Relaxed structures from a DFT study of interstitial Pd in Al8SbAs7 (F-43m)

They can include metastable forms and reference structures, such as a clean host or a free molecule. Learned potentials proposed many of the starting structures, and made any amorphous part.

A periodic cell (Al32As28PdSb4, charge +2, atomic moments summing to 1.3 μB), relaxed in r2SCAN:
65
Lattice="0 11.485 0 -11.485 0 0 0 0 11.485" pbc="T T T"
As -2.863 2.848 0.007
As -8.635 8.619 0.008
Al -4.304 1.415 1.42
Al -1.421 4.282 1.399
Al -10.067 7.177 1.42
Al -4.14 7.345 1.405
Al -7.2 10.062 1.398
Al -10.001 1.481 1.49
Al -7.284 4.198 1.466
Al -1.464 10.017 1.498
Pd -5.621 5.846 2.785
As -2.866 0.006 2.869
As -5.735 2.852 2.878
As -0.01 2.862 2.873
As -8.629 5.746 2.877
As -2.861 5.72 2.881
As -11.476 8.616 2.87
As -5.762 8.621 2.881
As -8.621 11.47 2.873
Al -1.421 1.415 4.315
Al -7.266 1.485 4.252
Al -9.996 4.217 4.252
Al -1.494 7.279 4.255
Al -4.203 9.99 4.256
Al -10.067 10.06 4.316
Al -4.281 4.242 4.381
Al -7.237 7.198 4.378
Sb -0.003 5.734 5.735
Sb -5.75 11.48 5.736
As -0.001 11.482 5.747
As -2.844 2.84 5.765
As -8.626 2.856 5.766
As -5.745 5.737 5.76
As -8.641 8.635 5.763
As -2.867 8.615 5.771
Al -10.064 1.417 7.185
Al -4.242 1.483 7.245
Al -1.482 4.24 7.247
Al -7.19 4.292 7.179
Al -9.998 7.239 7.244
Al -4.305 7.176 7.184
Al -7.241 9.997 7.246
Al -1.422 10.06 7.181
As -8.613 0.005 8.616
As -11.477 2.867 8.617
As -5.755 2.87 8.621
As -8.612 5.726 8.623
As -2.867 5.747 8.613
As -11.483 8.618 8.605
As -5.735 8.614 8.613
As -2.865 11.483 8.606
Al -1.486 1.484 9.982
Al -4.196 4.214 9.979
Al -1.402 7.164 10.027
Al -7.269 7.287 9.98
Al -9.997 9.997 9.982
Al -4.317 10.078 10.028
Al -7.178 1.417 10.055
Al -10.065 4.303 10.055
Sb -5.746 5.736 11.45
As -2.807 8.674 11.417
Sb -11.477 0.005 11.475
As -8.636 2.846 11.463
As -0.002 5.739 11.483
As -5.743 11.48 11.483

A periodic cell (Al32As28PdSb4, charge +4), relaxed in r2SCAN with forces of up to 0.11 eV/Å left:
65
Lattice="0 11.485 0 -11.485 0 0 0 0 11.485" pbc="T T T"
As -8.59 8.62 0.153
Al -4.285 1.438 1.408
Al -1.412 4.312 1.412
Al -9.947 1.513 1.478
Al -7.254 4.227 1.498
Al -10.077 7.133 1.481
Al -4.215 7.26 1.477
Al -1.496 9.952 1.497
Al -7.055 10.157 1.455
As -2.837 0.023 2.835
As -5.699 2.886 2.837
As -2.85 5.729 2.849
As -8.606 0 2.857
As -11.48 2.877 2.851
As -8.591 5.749 2.869
As -11.46 8.617 2.872
As -5.728 8.602 2.854
Al -7.196 1.527 4.199
Al -9.943 4.246 4.215
Al -1.476 7.26 4.216
Al -4.193 10.006 4.193
Al -1.409 1.439 4.284
Al -4.286 4.316 4.285
Al -7.152 7.17 4.285
Al -10.041 10.061 4.284
As -11.44 0.031 5.695
Sb -5.703 0.014 5.704
As -8.605 2.866 5.729
As -2.836 2.888 5.697
As -5.695 5.772 5.694
As -2.855 8.6 5.728
As -8.552 8.66 5.671
Sb -11.473 5.732 5.775
Al -7.056 4.272 7.055
Al -9.897 7.316 7.145
Al -1.455 10.153 7.055
Al -10.038 1.439 7.152
Al -4.194 1.528 7.196
Al -4.283 7.167 7.153
Al -7.198 10.005 7.202
Al -1.492 4.225 7.255
As -8.547 0.051 8.55
As -11.458 2.852 8.593
As -5.727 2.867 8.601
As -8.591 5.58 8.59
As -2.868 5.746 8.59
As -0.148 8.619 8.59
As -5.672 8.653 8.553
As -2.857 11.482 8.605
Pd -9.646 7.569 9.65
Al -1.477 1.508 9.948
Al -4.213 4.244 9.943
Al -7.14 7.309 9.896
Al -9.897 10.068 9.895
Al -7.151 1.443 10.04
Al -4.284 10.058 10.04
Al -10.077 4.247 10.076
Al -1.48 7.134 10.076
As -5.695 0.031 11.436
As -8.592 2.856 11.459
As -2.849 2.874 11.48
As -11.465 5.748 11.464
Sb -5.774 5.73 11.473
As -2.871 8.617 11.46
Sb -11.475 11.434 11.477

A periodic cell (Al32As28PdSb4), relaxed in r2SCAN with forces of up to 0.13 eV/Å left:
65
Lattice="0 11.485 0 -11.485 0 0 0 0 11.485" pbc="T T T"
As -5.753 0.024 0.025
Sb -0.003 0.004 0.003
As -8.615 2.861 0.013
As -2.876 2.876 0.017
As -0.023 5.755 0.026
As -2.861 8.618 0.012
Al -1.447 4.316 1.449
Al -10.048 7.183 1.434
Al -7.18 10.048 1.434
Al -4.319 1.447 1.452
Al -10.003 1.498 1.501
Al -7.237 4.26 1.495
Al -4.257 7.24 1.494
Al -1.5 10.004 1.5
As -8.614 0.013 2.863
As -2.878 0.015 2.88
As -5.746 2.883 2.882
As -0.015 2.876 2.879
As -8.619 5.748 2.873
As -2.879 5.749 2.88
As -5.744 8.621 2.872
As -0.012 8.618 2.861
Al -1.451 1.448 4.321
Al -7.237 1.495 4.26
Al -9.997 4.25 4.251
Al -4.304 4.307 4.305
Al -7.196 7.197 4.306
Al -1.491 7.238 4.26
Al -4.252 9.997 4.255
Al -10.132 10.131 4.25
As -8.682 8.702 5.619
As -8.619 2.873 5.747
As -2.882 2.884 5.747
Sb -11.477 5.746 5.746
As -5.736 5.744 5.739
As -2.867 8.621 5.747
Sb -5.747 11.483 5.747
As -0.024 0.025 5.754
Al -10.048 1.432 7.183
Al -4.258 1.494 7.239
Al -7.195 4.305 7.199
Al -1.492 4.26 7.238
Al -9.969 7.237 7.238
Al -4.3 7.194 7.196
Al -7.239 9.974 7.238
Al -1.432 10.05 7.183
Pd -7.354 7.337 7.335
As -2.862 0.011 8.617
As -5.743 2.872 8.623
As -0.011 2.861 8.616
As -2.869 5.747 8.622
As -11.479 8.615 8.612
As -8.613 11.481 8.615
As -8.693 5.622 8.697
As -5.624 8.694 8.678
Al -1.498 1.498 10.005
Al -4.249 4.251 10.001
Al -7.235 7.235 9.969
Al -9.995 9.994 9.998
Al -7.182 1.432 10.05
Al -10.135 4.246 10.136
Al -1.432 7.183 10.05
Al -4.255 10.127 10.13
Sb -5.745 5.747 11.483
As -8.609 8.613 11.481

A periodic cell (Al32As28PdSb4, charge +1, atomic moments summing to 0.6 μB), relaxed in r2SCAN:
65
Lattice="0 11.485 0 -11.485 0 0 0 0 11.485" pbc="T T T"
As -2.859 2.844 0.017
Sb -5.749 5.731 0.011
As -8.638 8.623 0.018
Al -4.315 1.408 1.424
Al -1.411 4.291 1.411
Al -10.075 7.167 1.424
Al -4.135 7.351 1.45
Al -7.192 10.074 1.411
Al -9.996 1.487 1.503
Al -7.279 4.202 1.513
Al -1.47 10.011 1.499
Pd -5.619 5.848 2.811
As -2.87 0.002 2.866
As -5.741 2.823 2.882
As -0.012 2.859 2.872
As -8.658 5.741 2.88
As -2.836 5.732 2.853
As -11.481 8.611 2.867
As -5.75 8.649 2.85
As -8.625 11.472 2.873
Al -1.427 1.415 4.308
Al -7.263 1.475 4.264
Al -10.006 4.219 4.262
Al -4.273 4.245 4.332
Al -7.231 7.206 4.327
Al -1.489 7.26 4.26
Al -4.223 9.995 4.258
Al -10.065 10.053 4.308
As -5.743 5.738 5.719
Sb -0.006 5.731 5.747
Sb -5.749 11.475 5.748
As -0.001 11.48 5.74
As -2.846 2.847 5.756
As -8.623 2.859 5.759
As -8.631 8.632 5.754
As -2.871 8.612 5.756
Al -10.062 1.419 7.18
Al -4.25 1.499 7.249
Al -7.179 4.303 7.162
Al -9.982 7.233 7.247
Al -4.311 7.169 7.164
Al -1.428 10.054 7.17
Al -1.493 4.243 7.256
Al -7.238 9.986 7.256
As -8.612 0.008 8.614
As -11.473 2.868 8.614
As -5.752 2.888 8.625
As -8.594 5.73 8.625
As -2.884 5.745 8.613
As -5.737 8.595 8.614
As 0.001 8.615 8.599
As -2.867 11.483 8.6
Al -1.491 1.49 9.98
Al -4.205 4.226 10.011
Al -1.411 7.16 10.023
Al -7.257 7.276 10.013
Al -9.992 9.991 9.979
Al -4.322 10.07 10.023
Al -7.177 1.43 10.051
Al -10.052 4.304 10.053
As -2.812 8.67 11.41
Sb -11.476 0.006 11.47
As -8.626 2.855 11.475
As 0 5.737 11.468
As -5.745 11.483 11.467

A periodic cell (Al32As28PdSb4, charge +3, atomic moments summing to 0.6 μB), relaxed in r2SCAN with forces of up to 0.11 eV/Å left:
65
Lattice="0 11.485 0 -11.485 0 0 0 0 11.485" pbc="T T T"
As -3.04 2.914 0.037
Sb -5.752 5.73 0.013
As -8.609 8.588 0.012
As -5.767 11.46 0.006
Pd -0.963 1.879 0.964
Al -1.445 4.401 1.444
Al -10.075 7.168 1.43
Al -7.181 10.038 1.425
Al -4.396 1.392 1.47
Al -9.962 1.583 1.532
Al -7.237 4.219 1.495
Al -4.269 7.232 1.516
Al -1.562 9.89 1.56
As -8.577 5.779 2.832
As -2.868 0.017 2.867
As -5.771 2.854 2.896
As -2.912 5.713 2.907
As -5.76 8.62 2.88
As -0.004 8.569 2.899
As -8.673 11.435 2.857
As -0.039 2.922 3.04
Al -7.272 1.487 4.243
Al -4.246 9.986 4.245
Al -9.873 4.341 4.276
Al -4.346 4.28 4.342
Al -7.161 7.175 4.319
Al -1.519 7.229 4.268
Al -10.091 10.023 4.335
Al -1.471 1.395 4.392
As -5.751 5.737 5.748
As -8.616 8.601 5.73
Sb -5.745 11.474 5.745
As -8.62 2.849 5.757
As -2.9 2.855 5.767
Sb -0.018 5.73 5.752
As -2.884 8.618 5.757
As -0.009 11.461 5.763
Al -10.077 1.417 7.165
Al -1.496 4.216 7.238
Al -7.169 4.307 7.168
Al -9.955 7.227 7.239
Al -4.322 7.174 7.16
Al -7.224 9.966 7.222
Al -1.427 10.038 7.178
Al -4.243 1.489 7.271
As -8.569 0.037 8.566
As -11.47 2.864 8.616
As -5.759 2.85 8.618
As -8.617 5.701 8.613
As -2.834 5.778 8.574
As -5.734 8.601 8.612
As -0.015 8.59 8.608
As -2.863 11.432 8.665
Al -9.849 9.933 9.85
Al -4.272 4.338 9.875
Al -1.533 1.575 9.959
Al -7.24 7.225 9.954
Al -7.168 1.418 10.073
Al -10.068 4.305 10.064
Al -1.432 7.166 10.073
Al -4.338 10.023 10.087
As -8.617 2.867 11.467
As 0 5.746 11.484
As -2.901 8.571 11.483
Sb -11.466 11.216 11.462

A periodic cell (Al32As28PdSb4, charge -2), relaxed in r2SCAN with forces of up to 0.10 eV/Å left:
65
Lattice="0 11.485 0 -11.485 0 0 0 0 11.485" pbc="T T T"
Sb -0.025 0.014 0.025
Sb -5.77 5.747 0.043
Al -4.401 1.415 1.415
Al -1.43 4.386 1.428
Al -10.04 7.18 1.43
Al -7.189 10.032 1.425
Al -9.959 1.503 1.505
Al -7.328 4.237 1.509
Al -4.255 7.3 1.502
Al -1.511 9.941 1.509
Pd -2.511 2.478 2.503
As -5.852 2.847 2.824
As -2.839 5.864 2.837
As -11.39 2.889 2.885
As -8.635 5.779 2.887
As -11.446 8.607 2.865
As -5.778 8.625 2.874
As -2.887 11.386 2.884
As -8.607 11.453 2.855
Al -4.05 4.051 4.05
Al -7.294 1.505 4.238
Al -9.977 4.271 4.28
Al -7.13 7.125 4.318
Al -1.505 7.301 4.252
Al -10.009 10.011 4.294
Al -4.273 9.963 4.271
Al -1.422 1.416 4.396
As -5.62 5.633 5.617
Sb -5.752 0.029 5.75
As -8.581 8.58 5.727
As -11.438 11.442 5.747
As -8.615 2.883 5.769
Sb -0.043 5.749 5.765
As -2.877 8.626 5.776
As -2.826 2.847 5.851
Al -7.122 4.324 7.12
Al -4.32 7.124 7.126
Al -10.032 1.427 7.181
Al -9.981 7.231 7.232
Al -7.236 9.976 7.233
Al -1.427 10.034 7.185
Al -4.242 1.505 7.29
Al -1.509 4.24 7.322
As -11.445 2.857 8.616
As -5.771 2.883 8.614
As -8.577 5.731 8.575
As -2.888 5.778 8.632
As -11.474 8.612 8.614
As -5.729 8.579 8.577
As -8.616 11.473 8.613
As -2.857 11.454 8.605
Al -7.185 1.427 10.029
Al -1.506 1.501 9.959
Al -10.015 4.292 10.012
Al -4.284 4.272 9.977
Al -7.234 7.231 9.979
Al -1.433 7.179 10.039
Al -10.009 10.002 10.006
Al -4.297 10.01 10.006
As -8.619 2.857 11.44
As -2.887 2.889 11.386
As -11.447 5.744 11.445
As -2.867 8.607 11.444
As -5.751 11.44 11.434
As -8.616 8.613 11.471

A periodic cell (Al32As28PdSb4, charge -1, atomic moments summing to 0.3 μB), relaxed in r2SCAN:
65
Lattice="0 11.485 0 -11.485 0 0 0 0 11.485" pbc="T T T"
Sb -0.015 0.006 0.014
Sb -5.763 5.749 0.029
Al -4.39 1.391 1.395
Al -1.399 4.382 1.396
Al -10.037 7.177 1.427
Al -7.183 10.033 1.426
Al -9.97 1.492 1.493
Al -7.289 4.24 1.5
Al -4.252 7.274 1.496
Al -1.499 9.958 1.496
Pd -2.527 2.508 2.525
As -5.806 2.845 2.835
As -2.841 5.811 2.838
As -11.402 2.89 2.879
As -8.623 5.764 2.879
As -11.456 8.604 2.861
As -5.765 8.617 2.873
As -2.887 11.399 2.885
As -8.607 11.459 2.856
Al -7.273 1.496 4.243
Al -4.179 4.177 4.176
Al -1.499 7.275 4.248
Al -9.98 4.276 4.28
Al -7.143 7.137 4.31
Al -10.019 10.016 4.294
Al -4.279 9.97 4.276
Al -1.398 1.392 4.388
As -5.663 5.666 5.662
As -8.587 8.585 5.727
Sb -5.755 0.02 5.751
As -2.838 2.845 5.804
As -8.614 2.877 5.758
Sb -0.031 5.75 5.758
As -2.875 8.617 5.762
As -11.438 11.439 5.755
Al -7.142 4.311 7.139
Al -4.312 7.138 7.14
Al -10.034 1.425 7.179
Al -9.984 7.231 7.23
Al -7.235 9.975 7.232
Al -1.429 10.032 7.181
Al -4.246 1.495 7.269
Al -1.502 4.241 7.285
As -11.457 2.857 8.608
As -5.76 2.877 8.611
As -8.586 5.732 8.584
As -2.882 5.763 8.62
As -11.476 8.612 8.612
As -5.73 8.585 8.585
As -8.614 11.473 8.611
As -2.859 11.46 8.604
Al -7.182 1.425 10.03
Al -1.495 1.492 9.969
Al -10.02 4.29 10.017
Al -4.284 4.276 9.979
Al -7.234 7.231 9.981
Al -1.431 7.176 10.035
Al -10.004 9.998 10
Al -4.297 10.016 10.016
As -2.881 2.89 11.4
As -11.441 5.754 11.438
As -5.757 11.439 11.435
As -8.611 2.857 11.453
As -8.615 8.613 11.473
As -2.864 8.605 11.454

A periodic cell (Al32As28PdSb4, charge +2, atomic moments summing to 1.1 μB), relaxed in r2SCAN with forces of up to 0.14 eV/Å left:
65
Lattice="0 11.485 0 -11.485 0 0 0 0 11.485" pbc="T T T"
As -8.618 2.867 0.013
As -2.841 2.865 0.006
As -5.726 11.474 0.011
Al -4.303 1.433 1.413
Al -1.407 4.319 1.418
Al -10.033 7.188 1.403
Al -7.151 10.053 1.43
Al -9.97 1.486 1.505
Al -7.208 4.229 1.478
Al -4.197 7.224 1.472
Al -1.446 9.977 1.458
As -2.799 0.038 2.809
As -8.552 5.786 2.818
As -5.726 8.598 2.846
As -11.48 2.864 2.852
As -5.707 2.872 2.865
As -2.851 5.724 2.863
As -11.449 8.612 2.858
As -8.59 11.462 2.903
Al -9.991 4.331 4.113
Al -4.079 9.925 4.093
Al -7.224 1.541 4.225
Al -1.46 7.225 4.21
Al -1.402 1.433 4.314
Al -4.297 4.314 4.308
Al -7.148 7.18 4.315
Al -10.05 10.039 4.325
As -8.76 2.935 5.747
As -2.855 2.869 5.718
Sb -11.464 5.732 5.737
As -5.72 5.755 5.729
As -8.613 8.59 5.729
As -2.834 8.599 5.739
Sb -5.672 11.26 5.676
As 0 11.474 5.737
Pd -6.726 1.9 6.741
Al -10.104 1.416 7.19
Al -4.215 1.534 7.23
Al -1.468 4.228 7.22
Al -7.167 4.399 7.179
Al -9.984 7.232 7.234
Al -4.303 7.179 7.158
Al -1.417 10.053 7.164
Al -7.247 9.922 7.258
As -8.575 0.029 8.584
As -0.001 2.868 8.627
As -8.628 5.739 8.638
As -2.807 5.786 8.563
As -11.469 8.627 8.604
As -5.716 8.591 8.622
As -2.892 11.463 8.6
As -5.74 2.935 8.775
Al -1.494 1.488 9.98
Al -4.103 4.328 9.999
Al -7.222 7.232 9.992
Al -1.392 7.187 10.046
Al -9.954 9.992 9.966
Al -7.181 1.414 10.116
Al -10.057 4.297 10.068
Al -4.313 10.04 10.061
As -11.467 5.749 11.48
Sb -5.725 5.732 11.472
As -8.589 8.627 11.48
As -2.846 8.613 11.461
Sb -11.451 11.481 11.461

A periodic cell (Al32As28PdSb4, charge +1, atomic moments summing to 0.6 μB), relaxed in r2SCAN with forces of up to 0.19 eV/Å left:
65
Lattice="0 11.485 0 -11.485 0 0 0 0 11.485" pbc="T T T"
As -8.615 2.895 0.005
As -2.871 2.876 0.004
Sb -5.757 5.746 0.008
Al -4.329 1.462 1.433
Al -1.414 4.306 1.415
Al -10.043 7.184 1.375
Al -7.153 10.056 1.412
Al -9.98 1.488 1.483
Al -7.255 4.271 1.513
Al -4.23 7.24 1.492
Al -1.596 10.098 1.46
As -0.003 8.704 2.691
As -8.581 0.003 2.847
As -2.913 0.051 2.907
As -5.741 2.9 2.872
As -0.002 2.856 2.85
As -2.833 5.728 2.877
As -8.632 5.787 2.892
As -5.722 8.621 2.851
Al -7.219 1.498 4.238
Al -9.972 4.206 4.229
Al -1.485 7.313 4.203
Al -1.421 1.447 4.321
Al -4.299 4.314 4.315
Al -7.113 7.179 4.306
Al -4.261 9.993 4.261
Al -10.031 10.116 4.302
Pd -10.506 7.662 4.747
As -11.477 0.017 5.739
Sb -5.74 0.011 5.748
As -8.592 2.861 5.745
As -2.88 2.868 5.745
As -5.718 5.737 5.742
As -2.863 8.624 5.745
Sb -0.067 5.538 5.808
As -8.442 8.687 5.76
Al -10.062 1.451 7.167
Al -4.253 1.49 7.246
Al -7.155 4.305 7.16
Al -4.314 7.19 7.162
Al -9.949 7.304 7.231
Al -1.42 10.064 7.166
Al -7.202 10.1 7.337
Al -1.621 4.193 7.366
As -5.747 2.874 8.618
As 0.001 2.871 8.626
As -8.621 5.721 8.58
As -5.729 8.624 8.617
As -0.005 8.616 8.607
As -2.866 11.48 8.609
As -8.647 0.052 8.655
As -2.917 5.783 8.658
Al -1.501 1.492 9.994
Al -4.271 4.246 10.014
Al -7.236 7.245 9.965
Al -10.003 9.99 9.998
Al -7.176 1.46 10.076
Al -10.057 4.312 10.051
Al -1.423 7.186 10.06
Al -4.308 10.069 10.054
As -5.734 0.018 11.479
Sb -0.004 0.011 11.479
As -11.482 5.742 11.467
As -8.591 8.623 11.461
As -2.877 8.62 11.476

A periodic cell (Al32As28PdSb4), relaxed in r2SCAN with forces of up to 0.11 eV/Å left:
65
Lattice="0 11.485 0 -11.485 0 0 0 0 11.485" pbc="T T T"
Al -4.307 1.456 1.42
Al -1.409 4.307 1.436
Al -10.039 7.18 1.427
Al -7.181 10.072 1.42
Al -10.005 1.543 1.491
Al -7.249 4.271 1.482
Al -4.245 7.243 1.482
Al -1.479 10.008 1.479
Pd -10.082 4.257 1.557
As -8.614 0.027 2.852
As -2.887 0 2.857
As -5.744 2.89 2.854
As -2.861 5.753 2.855
As -8.527 5.85 2.912
As -11.476 8.625 2.858
As -5.738 8.637 2.855
As -0.121 2.781 2.961
Al -7.232 1.508 4.238
Al -9.996 4.256 4.207
Al -1.491 7.251 4.238
Al -4.253 9.999 4.244
Al -4.309 4.327 4.287
Al -10.05 10.073 4.287
Al -1.521 1.361 4.389
Al -7.115 7.251 4.365
Sb -5.743 0.011 5.734
As -8.612 2.891 5.723
As -2.89 2.893 5.746
Sb -11.476 5.755 5.715
As -5.724 5.755 5.741
As -8.616 8.647 5.738
As -2.868 8.626 5.737
As -11.483 11.477 5.75
Al -10.052 1.454 7.156
Al -4.258 1.504 7.232
Al -7.178 4.326 7.155
Al -1.481 4.269 7.219
Al -9.993 7.246 7.218
Al -4.303 7.187 7.17
Al -7.232 10.009 7.231
Al -1.435 10.057 7.174
As -8.617 0.016 8.594
As -2.872 0.01 8.602
As -11.48 2.885 8.598
As -5.742 2.892 8.598
As -8.605 5.761 8.593
As -2.871 5.757 8.599
As -11.483 8.63 8.601
As -5.73 8.629 8.602
Al -7.126 1.396 9.998
Al -1.492 1.506 9.977
Al -10.044 4.326 10.027
Al -4.247 4.264 9.988
Al -1.469 7.225 10.01
Al -7.228 7.252 9.979
Al -9.989 10.008 9.988
Al -4.308 10.066 10.043
As -8.554 2.852 11.392
As -0.022 5.803 11.416
Sb -11.478 0.027 11.473
As -5.728 0.008 11.479
As -2.86 2.888 11.475
Sb -5.741 5.757 11.476
As -8.607 8.628 11.474
As -2.874 8.637 11.473

A periodic cell (Al32As28PdSb4), relaxed in r2SCAN with forces of up to 0.13 eV/Å left:
65
Lattice="0 11.485 0 -11.485 0 0 0 0 11.485" pbc="T T T"
As -5.729 0.006 0.002
Sb -0.021 0.026 0.018
As -0.007 5.729 0.006
Sb -5.788 5.782 0.029
As -8.636 8.634 0.015
Al -4.283 1.431 1.432
Al -1.44 4.287 1.435
Al -10.061 7.163 1.431
Al -7.167 10.058 1.429
Al -9.965 1.512 1.517
Al -7.242 4.223 1.502
Al -4.233 7.239 1.504
Al -1.516 9.966 1.516
Pd -1.74 1.731 1.718
As -5.724 2.865 2.864
As -11.356 2.952 2.934
As -2.871 5.723 2.868
As -8.601 5.753 2.864
As -11.469 8.606 2.872
As -5.764 8.595 2.868
As -8.607 11.466 2.874
As -2.95 11.349 2.955
Al -7.241 1.505 4.231
Al -1.507 7.238 4.232
Al -1.433 1.427 4.282
Al -9.938 4.34 4.34
Al -4.311 4.305 4.309
Al -7.179 7.168 4.316
Al -4.348 9.923 4.344
Al -10.053 10.048 4.315
As -0.001 0.002 5.729
As -2.866 2.862 5.721
As -5.742 5.741 5.742
As -8.617 8.609 5.742
Sb -5.781 0.025 5.778
As -8.603 2.87 5.758
Sb -0.031 5.779 5.783
As -2.871 8.596 5.761
Al -10.058 1.429 7.166
Al -4.233 1.504 7.239
Al -1.504 4.222 7.239
Al -7.179 4.315 7.175
Al -4.319 7.171 7.177
Al -1.433 10.057 7.166
Al -9.996 7.26 7.265
Al -7.26 9.983 7.258
As -8.627 0.013 8.625
As -11.468 2.868 8.608
As -5.762 2.87 8.598
As -8.619 5.74 8.616
As -2.868 5.754 8.596
As -5.743 8.612 8.617
As -0.019 8.632 8.634
As -2.874 11.468 8.608
Al -4.349 4.346 9.93
Al -1.519 1.515 9.966
Al -7.269 7.261 9.993
Al -10.005 10.007 10
Al -7.167 1.429 10.056
Al -10.057 4.312 10.056
Al -1.435 7.162 10.06
Al -4.317 10.052 10.054
As -2.937 2.962 11.344
As -8.609 2.868 11.466
As -2.874 8.608 11.468

A periodic cell (Al32As28PdSb4, charge -1, atomic moments summing to 0.2 μB), relaxed in r2SCAN with forces of up to 0.15 eV/Å left:
65
Lattice="0 11.485 0 -11.485 0 0 0 0 11.485" pbc="T T T"
As -2.896 2.865 0.032
As -0.023 5.739 0.031
As -8.629 8.616 0.017
As -5.759 11.484 0.039
Al -7.342 4.331 1.436
Al -1.435 9.91 1.441
Al -4.325 1.438 1.491
Al -10.004 1.508 1.528
Al -1.467 4.294 1.471
Al -10.068 7.18 1.454
Al -4.252 7.242 1.528
Al -7.202 10.042 1.459
As -5.908 2.952 2.805
As -2.81 11.343 2.814
As -0.024 2.868 2.901
As -2.892 5.735 2.898
As -8.651 5.774 2.894
As -11.473 8.597 2.894
As -5.774 8.601 2.89
As -8.644 11.469 2.889
Pd -3.984 1.786 4.015
Al -7.285 1.521 4.238
Al -4.236 9.954 4.242
Al -1.479 1.441 4.334
Al -10 4.236 4.261
Al -4.321 4.277 4.327
Al -7.195 7.169 4.332
Al -1.523 7.243 4.259
Al -10.076 10.051 4.332
Sb -5.726 0.032 5.734
As -0.033 0 5.765
As -8.638 2.873 5.78
As -5.759 5.726 5.762
Sb -11.473 5.773 5.751
As -8.611 8.635 5.753
As -2.884 8.602 5.782
As -2.795 2.959 5.923
Al -10.077 1.434 7.198
Al -7.2 4.306 7.207
Al -4.327 7.167 7.199
Al -7.239 10.01 7.247
Al -1.454 10.043 7.209
Al -4.231 1.525 7.292
Al -1.425 4.337 7.349
Al -9.983 7.261 7.259
As -8.613 0.018 8.62
As -5.773 2.875 8.647
As -8.628 5.747 8.636
As -5.745 8.634 8.617
As -0.013 8.615 8.636
As -2.883 11.471 8.649
As -11.471 2.873 8.657
As -2.887 5.775 8.658
Al -1.522 1.507 10.01
Al -4.253 4.237 10.008
Al -7.25 7.26 9.99
Al -9.986 9.994 9.991
Al -7.192 1.434 10.084
Al -10.068 4.313 10.074
Al -1.448 7.18 10.076
Al -4.326 10.051 10.082
Sb -11.476 0.011 11.482
As -8.651 2.874 11.477
Sb -5.746 5.768 11.481
As -2.888 8.598 11.48

A periodic cell (Al32As28PdSb4), relaxed in r2SCAN:
65
Lattice="0 11.485 0 -11.485 0 0 0 0 11.485" pbc="T T T"
Sb -0.009 0.003 0.002
As -8.621 2.899 0.003
As -2.868 2.875 0.003
Sb -5.764 5.746 0.022
Al -4.331 1.463 1.436
Al -1.419 4.315 1.418
Al -10.053 7.202 1.389
Al -7.158 10.06 1.417
Al -9.989 1.495 1.483
Al -7.265 4.272 1.523
Al -4.232 7.231 1.484
Al -1.601 10.073 1.462
As -0.014 8.72 2.697
As -8.586 0.016 2.847
As -5.72 8.622 2.847
As -2.912 0.05 2.901
As -5.742 2.902 2.879
As 0 2.871 2.856
As -2.839 5.747 2.859
As -8.643 5.787 2.903
Al -7.222 1.498 4.247
Al -1.447 7.237 4.24
Al -1.423 1.451 4.32
Al -10.013 4.238 4.272
Al -4.288 4.33 4.305
Al -7.13 7.2 4.314
Al -4.253 9.986 4.263
Al -10.029 10.101 4.291
Pd -10.454 7.66 4.701
As -11.473 0.02 5.733
As -8.596 2.872 5.744
As -2.888 2.866 5.745
As -5.719 5.747 5.738
As -2.851 8.613 5.73
Sb -5.744 0.002 5.752
Sb -0.1 5.57 5.841
As -8.445 8.709 5.765
Al -10.06 1.453 7.167
Al -4.252 1.483 7.24
Al -7.158 4.314 7.165
Al -9.985 7.231 7.192
Al -4.304 7.195 7.161
Al -1.411 10.051 7.155
Al -7.205 10.072 7.341
Al -1.611 4.19 7.356
As -5.744 2.873 8.614
As 0 2.867 8.632
As -8.6 5.745 8.585
As -11.472 8.611 8.594
As -5.72 8.623 8.625
As -2.858 11.476 8.602
As -8.642 0.049 8.655
As -2.915 5.774 8.659
Al -1.496 1.484 9.995
Al -4.277 4.248 10.021
Al -10.046 4.329 10.035
Al -7.225 7.232 9.974
Al -1.418 7.194 10.049
Al -10.005 9.986 9.996
Al -4.305 10.065 10.048
Al -7.178 1.462 10.075
As -5.733 0.018 11.477
As -11.478 5.748 11.465
As -8.587 8.623 11.463
As -2.884 8.622 11.463

A periodic cell (Al32As28PdSb4, charge +3, atomic moments summing to 0.6 μB), relaxed in r2SCAN with forces of up to 0.28 eV/Å left:
65
Lattice="0 11.485 0 -11.485 0 0 0 0 11.485" pbc="T T T"
As -5.76 0.002 0.019
As -8.665 2.866 0.022
Sb -5.786 5.687 0.014
As -0.002 5.771 0.011
As -8.631 8.616 0.037
As -2.902 8.588 0.026
Sb -0.07 11.458 0.011
As -2.862 2.897 0.199
Al -4.359 1.406 1.523
Al -10.019 1.505 1.519
Al -7.281 4.218 1.534
Al -1.353 4.414 1.527
Al -10.067 7.183 1.461
Al -4.262 7.232 1.519
Al -1.548 9.973 1.534
Al -7.199 10.051 1.465
As -5.769 2.872 2.913
As -0.03 2.854 2.908
As -2.909 5.738 2.908
As -8.629 5.753 2.886
As -5.777 8.608 2.891
As -0.013 8.621 2.884
As -8.64 11.475 2.893
As -2.896 11.479 2.915
Al -1.46 1.418 4.34
Al -7.263 1.517 4.275
Al -9.987 4.258 4.26
Al -4.347 4.31 4.338
Al -7.201 7.178 4.329
Al -1.5 7.259 4.262
Al -4.249 9.978 4.274
Al -10.074 10.051 4.328
As -0.001 0.013 5.747
As -2.875 2.894 5.736
Sb -0.015 5.741 5.742
As -5.751 5.768 5.748
As -8.638 8.615 5.747
As -8.643 2.861 5.778
As -2.901 8.6 5.776
Sb -5.785 11.456 5.788
Al -7.251 4.411 7.121
Al -1.356 9.997 7.118
Al -10.079 1.424 7.203
Al -4.229 1.547 7.215
Al -1.505 4.261 7.244
Al -10.002 7.248 7.245
Al -4.342 7.174 7.206
Al -7.284 9.969 7.287
As -5.935 2.87 8.608
As -0.001 2.895 8.613
As -8.659 5.74 8.647
As -2.872 5.761 8.612
As -5.779 8.59 8.638
As -0.026 8.59 8.645
As -2.892 11.312 8.606
As -8.662 11.475 8.637
Pd -4.01 1.741 9.753
Al -1.475 1.568 9.991
Al -4.196 4.281 9.992
Al -7.272 7.24 10.005
Al -10.007 9.974 10.002
Al -7.268 1.394 10.106
Al -10.083 4.311 10.086
Al -1.462 7.17 10.083
Al -4.369 9.984 10.104
